DFT results

Q: What does optB88-vdW//rev-vdW-DF2 give for the reaction MoO(HCl)(NH2)Cl* → MoO(NH2)Cl* + HCl* on Mo/N-terminated β-Mo2N(001) (remark: the same calculation in rev-vdW-DF2 missed its lab check)?
A: The activation energy from the adsorbed reactant is 0.26 eV.

Task: estimate the CCSD(T)//ωB97X-D3(BJ) result for the SF3⁺ + Cl + 2e⁻ channel in electron ionization of gaseous SF3Cl (remark: not checked against measurements).
Answer: thermochemical threshold Eth(0 K) 10.59 eV

Task: estimate the RPBE//r2SCAN+rVV10 result for the reaction Ga(NMe2)* + 2 F* → Ga vacancy + GaF2(NMe2)(g) at a top Ga atom (originally bonded to 3 F and 2 O) on fluorinated β-phase Ga2O3(010) with 11.6 F per square nanometre (1.37 nm² slab cell) (remark: not checked against measurements; the surface is metastable, as it has a lower form).
Answer: desorption energy of the etching product 2.51 eV

Task: estimate the r²SCAN result for a pair made of the oxygen vacancy and the aluminum vacancy (VO–VAl) in theta-Al2O3 (most stable configuration of each charge state) (remark: the supercell may bias an open shell's anisotropy; not checked against measurements).
Answer: minimum principal component of the elastic dipole tensor for q = 0 (positive = expansive) -9.7 eV, intermediate principal elastic dipole component, charge 0 (sign convention: positive = expansive) -6.7 eV and largest eigenvalue of the defect force-dipole tensor at charge 0 (positive when the defect expands the lattice) 3.7 eV

Task: estimate the HSE result for wurtzite AlN:La with 16.7% cation substitution and La columns running along the c axis (unstrained Al40La8N48 supercell).
Answer: piezoelectrically stiffened longitudinal sound velocity along the c axis 9.41 km s⁻¹

Q: What does r²SCAN give for the C vacancy at the Si core of the basal 30° Shockley partial in SiC [#186] (4H polytype, Burgers vector 1/3⟨1-100⟩, line along ⟨11-20⟩, glide plane (0001), core structure: glide set, with its core atoms paired along the line, one defect per 12.3 Å of line) (remark: not checked against measurements)?
A: The +2/+1 charge-state transition energy at the dislocation core, referenced to the bulk valence band edge is 0.62 eV, the +1/0 charge-state transition energy at the dislocation core, referenced to the bulk valence band edge is 0.83 eV, the 0/-1 charge-state transition energy at the dislocation core, referenced to the bulk valence band edge is 2.26 eV, the charge transition level ε(+2/+1) in the bulk, relative to the VBM is 1.23 eV, the charge transition level ε(+1/0) in the bulk, relative to the VBM is 1.44 eV and the charge transition level ε(0/-1) in the bulk, relative to the VBM is 2.24 eV.

Task: estimate the GGA-PBEsol result for a rhodium substitutional on nickel (RhNi) in NiSi2 [#225] (remark: not checked against measurements).
Answer: formation energy relative to the unstrained crystal at -1.5% hydrostatic volume strain 74 meV, formation energy relative to the unstrained crystal at +1.5% hydrostatic volume strain -68 meV, strain-induced change in formation energy, (001) biaxial strain of -2% 56 meV, strain-induced change in formation energy, (001) biaxial strain of +2% -51 meV, strain-induced shift in formation energy, uniaxial stress along [100], ε = -1% 9 meV and strain-induced shift in formation energy, uniaxial stress along [100], ε = +1% -7 meV

Task: estimate the r2SCAN+rVV10 result for the reaction Zr-O + H2O → Zr-OH + H-O of one molecule with one Zr-O bond in amorphous phase of ZrO2 (one typical site with d(Zr–O) = 2.05 Å, CN(attacked Zr) = 7 O, CN(leaving O) = 3 Zr, ∠Zr–O–Zr = 98° and 140° to this bond, no molecule present yet) (remark: a learned potential made the glass).
Answer: QTAIM charge of the attacked Zr center 2.67 e and net atomic charge of the leaving O from Bader analysis -1.34 e

Q: What does r2SCAN-D4//ωB97X-D3(BJ) give for the gas-phase ion-pair formation e⁻ + AlH(NHtBu) → Al(NHtBu)⁺ + H⁻ + e⁻ (remark: not checked against measurements)?
A: The thermochemical threshold Eth(0 K) is 8.85 eV.

Task: estimate the HSE06 ΔSCF on r2SCAN geometries result for a Ga atom (neighbours O at 1.86, 1.87, 1.90, 1.95 and 2.17 Å; nearest metal In at 3.04 Å; 2.59 Å from the defect) at interstitial H (charge +1; as a hydroxyl; nearest metals Ga at 2.4 Å, Ga at 2.6 Å, Zn at 2.6 Å, Zn at 2.9 Å and Ga at 3.0 Å) in low-density non-crystalline InGaZnO4 (mass density 5.53 g/cm³) (remark: not checked against measurements; a learned potential made the glass; without the cell's charged background, about 0.2 eV higher per unit of positive charge).
Answer: Ga 2p core-level shift (CLS) from the mean Ga binding energy in the pristine film 0.24 eV

Q: What does PBE0-D3(BJ)//ωB97X-D3(BJ) give for the gas-phase ion-pair formation e⁻ + SiBr(NMe2)3 → Si(NMe2)3⁺ + Br⁻ + e⁻ (remark: not checked against measurements)?
A: The thermochemical threshold Eth(0 K) is 6.02 eV.

Q: What does PBE0-D3(BJ)/SMD//B3LYP-D4 with no outer waters give for the aqueous conversion of [Co(NH3)(OH)(H2O)4]²⁺ (octahedral, singlet) to [Co(NH3)(OH)(H2O)4]²⁺ (octahedral, quintet) (remark: not checked against measurements)?
A: The standard-state Gibbs free energy change (25 °C) is -7.8 kJ/mol.

Q: What does RPBE on rescaled r2SCAN geometries give for (110) cleavage of RuAl [#221] (ruthenium and aluminum in the top layer of each fracture surface, split between planes spaced 2.11 Å apart) (remark: not checked against measurements; may be of another magnetic state)?
A: The relaxed W_sep (1×1 cell, total for the two surfaces) is 4.13 J/m², the unrelaxed work of separation (both surfaces combined) is 4.13 J/m² and the critical stress σc for rigid cleavage, estimated at the r²SCAN peak-stress opening is 30.1 GPa.

Q: What does r2SCAN molecular dynamics give for one impact of a neutral 8 eV He atom on clean (100) surface of tungsten (incident along the normal, on a line that passes 1.41 Å from W at the top and 1.74 Å from W at the top, slab at 0 K) (remark: the total energy wasn't well conserved; one trajectory, not a mean)?
A: The max. recoil energy (target W atoms) is 0.30 eV.

Task: estimate the ωB97M-V//ωB97X-D3(BJ) result for gaseous MoO(OH)2 (name: dihydroxooxomolybdenum) (remark: a ground state's spin is unsure).
Answer: multiplicity of the most stable spin state 3

Q: What does PBE0-D3(BJ) give for the gas-phase reaction YCp2(OMe) → YCp2 + OMe (remark: not checked against measurements)?
A: The bond-breaking enthalpy at 298 K is 455.9 kJ/mol and the entropy change of the reaction at 298 K and 1 bar is 151 J/(mol K).

Task: estimate the r2SCAN+rVV10 result for the reaction SiH3CH3(g) → SiH2CH3* + H* (dissociative adsorption) at two neighbouring rebonded atoms at a step's foot (bare Si and bare Si) on clean 2×1-reconstructed Si(001) surface containing rebonded SB steps (in-plane supercell area 4.73 nm²) (remark: other bonds change too; the steps were kept buckled, though a level form with spins is lower in some methods).
Answer: ΔZPE‡ (transition state minus adsorbed state) -0.05 eV and ΔE_ZPE of adsorption, prior to reaction 0.02 eV

Task: estimate the optB88-vdW//rev-vdW-DF2 result for the dissociation of adsorbed CNH2 into adsorbed CNH and H on the Al/Ni-terminated NiAl(110) surface (remark: not checked against measurements).
Answer: surface reaction energy ΔE, each adsorbate in its own cell -0.15 eV

Task: estimate the CCSD(T) with measured sublimation enthalpies result for the reaction MoH2(EtCp)2(g) + 14 H2O2(g) → Mo(s) + 14 CO2(g) + 24 H2(g).
Answer: ΔHr at 298 K -38.62 eV

Task: estimate the r2SCAN+rVV10 result for the reaction Ga(CH3)3(g) → Ga(CH3)2* + CH3* (dissociative adsorption; Ga(CH3)2 goes to the N atom and CH3 to the Ga atom) at two bonded surface atoms (bare Ga and bare N) on clean Al0.25Ga0.75N(10-10) (1.29 nm² cell) (remark: one random arrangement of the alloy).
Answer: ΔE_ZPE of adsorption, prior to reaction 0.06 eV and ΔZPE of reaction (separated reactants → product) 0.07 eV

Task: estimate the GGA-PBEsol result for Ba-site-substituted BaZrO3 in the perovskite structure (4 Ca per 8 f.u.) (one stress-free SQS supercell, Pm symmetry, apc ≤ bpc ≤ cpc) (remark: not checked against measurements; the perovskite cell's tilts and polarity may come from its cation order; includes local shifts around the defects).
Answer: mean polar off-centring of zirconium along the a axis 0.037 Å, mean Zr polar displacement along the b axis 0.017 Å and avg. Zr polar shift ∥ c 0.000 Å

Q: What does rev-vdW-DF2 give for SiHCl3 adsorbed on the silicon-terminated (112) face of tetragonal MoSi2 already covered with 16.9 fluorine atoms per square nanometer (slab cell with a surface area of 1.24 nm²) (remark: the surface itself rearranges; may include a further rebuilding of the surface)?
A: The maximum Cl-Si bond length within the adsorbate is 2.05 Å and the Si–H bond distance in the adsorbate is 1.48 Å.

Q: What does PBE0-D3(BJ)/SMD//B3LYP-D4 give for aqueous Si–Si bond cleavage in SiH2(SiH3)-SiH3 (a cluster model of silicon) by H2O with the assistance of NH3 (with 3 extra explicit water molecules and 1 M etchant, via an associative route) (remark: this method missed its lab check)?
A: The Gibbs energy change ΔG for forming the prereaction complex from the separated reactants at 25 °C is 27.4 kJ/mol, the ΔG_TS1 relative to the sum of the isolated reactants (Si–O bond making, T = 25 °C) is 75.4 kJ/mol, the ΔG of the first intermediate (adduct) vs. separated reactants at 25 °C is 69.8 kJ/mol, the ΔG(separated reactants → TS2) for Si–Si bond cleavage at 25 °C is 81.7 kJ/mol, the relative free energy of the bond-cleaved second intermediate bearing a new group on its center (25 °C, sum of isolated reactants set to zero) is 73.8 kJ/mol and the G(TS3, H transfer) − G(isolated reactants) at 25 °C is 72.8 kJ/mol.

Task: estimate the HSE result for a vacancy on an N site in a TiN(001)/a-HfO2/TiN(001) stack enriched by 5.2 O atoms per square nanometre (electrode termination layer at interface 1, bonded to 1 Hf and 5 Ti atoms, sheet density 8.6×10¹³/cm²) (remark: one site in one model; the defect moves or rebonds away from this site; not checked against measurements).
Answer: formation energy with EF at the electrode Fermi level, relative to N2 molecules 1.33 eV